{"formula": "MoNi5", "sg": "P-62m", "xc": "DFT-HSE06", "elastic stiffness constant C33 [GPa]": 427.1, "elastic stiffness constant C44 [GPa]": 52.16, "isotropic Poisson ratio (VRH)": 0.361, "aggregate compressional wave velocity VP [km/s]": 5.918, "shear sound speed (polycrystalline) [km/s]": 2.761, "Debye temperature from elastic wave velocities [K]": 414.9}
{"formula": "Al2AsSb", "sg": "P-4m2", "xc": "PBEsol on HSE06 bands with spin–orbit coupling", "hole drift mobility μp (⊥ c, T = 300 K) [cm²/(V s)]": 618.5, "c-axis hole mobility at 300 K [cm²/(V s)]": 388.7, "μh along the stress axis at 300 K [cm²/(V s)]": 618.5, "mean hole mobility transverse to the applied stress at 300 K [cm²/(V s)]": 503.6}